{"formula": "β-silicon nitride", "case": "Ge–H complex (Ge_Si–Hᵢ), charge 0, spin 1/2, about Cs symmetry, nucleus: N with 2 Si at 1.72 Å and 1 Ge at 1.85 Å, 1.85 Å from the atom with the most spin", "xc": "PBEsol on HSE06 geometries", "remark": "this charge is never the stable one", "isotropic part of the nitrogen-14 hyperfine tensor [MHz]": 9.75, "¹⁴N anisotropic hyperfine constant b (A∥ = a + 2b) [MHz]": 7.67, "¹⁴N NQCC [MHz]": -1.79, "integrated spin magnetization in the atom's Voronoi volume [electrons]": 0.140}
{"formula": "wurtzite GaN", "sg": "P63mc", "case": "interstitial Ni, charge +1, spin 1/2, about Cs symmetry, nucleus: N with 1 Ni at 1.92 Å and 4 Ga at 1.93 to 2.10 Å, 1.92 Å from the atom with the most spin", "xc": "DD-PBE0 on HSE06 geometries", "isotropic part of the nitrogen-14 hyperfine tensor [MHz]": 3.12, "¹⁴N anisotropic hyperfine constant b (A∥ = a + 2b) [MHz]": 3.66, "¹⁴N NQCC [MHz]": -0.59, "integrated spin magnetization in the atom's Voronoi volume [electrons]": 0.071}